Calculated properties

Within DFT-r2SCAN, Cd₄Mg₂S₂Te₃Se (C2) (remark: doubtful: the cell and its end members may not have kept one structure) is found to have an alloy formation enthalpy from the Immm parent compounds MgCd₂SSe₂ and MgCd₂STe₂ of 5.603 meV/atom.